{"formula": "Al3 Ni2", "sg": "P-3m1", "case": "freestanding 0.47-nm-diameter nanowire oriented along the [10-10] direction, periodic Al5Ni4 cell of 9 atoms, current parallel to the wire, at 300 K", "xc": "RPBE on rescaled r²SCAN geometries", "remark": "not checked against measurements; partly reconstructed from the ideal cut; functionals differ widely on its moments; its moments gain little, and may vanish with more k-points", "conductance in the ballistic limit [G₀]": 3.42, "ballistic conductance per unit cross-sectional area [×10¹⁵ S/m²]": 1.46, "ballistic conductance per unit area normalised by its bulk value": 2.50, "conductivity relative to bulk at the same constant relaxation time": 1.61}
{"formula": "Pd2Si", "sg": "P-62m", "case": "free-standing 1.24 nm diameter [0001] nanowire, 30 atoms per repeat, as Pd20Si10, 300 K, current along the wire", "xc": "RPBE on rescaled r²SCAN geometries", "remark": "not checked against measurements", "ballistic conductance at -0.2 eV relative to the Fermi level [G₀]": 7.94, "ballistic conductance at -0.1 eV relative to the Fermi level [G₀]": 7.03, "ballistic conductance at +0.1 eV relative to the Fermi level [G₀]": 4.42, "ballistic conductance at +0.2 eV relative to the Fermi level [G₀]": 4.92}